DFT results

Formula & Symmetry & Case & Theory & Remark & Binding energy of interstitial boron to the vacancy excluding ZPE (positive for attraction) [eV] & Zero-point-corrected vacancy binding energy E_bind of interstitial B (ZPE from r2SCAN, positive when binding is favorable) [eV] \\
\hline
TaC & Fm-3m & B trapped at a vacancy of Ta, B next to 3 C & PBEsol on rescaled r²SCAN geometries & not checked against measurements & 3.39 & 3.40 \\
TiSi & Pnma & V_Ti–B complex, 3 Si and 6 Ti around the B atom, Si of the host moved out of lattice position & RPBE on rescaled r²SCAN geometries & not checked against measurements & 1.12 & 1.14 \\